{"compound": "BeB2O4", "space_group": "I4cm", "method": "r2SCAN", "total magnetic moment per atom [Bohr magnetons per atom]": 0.00}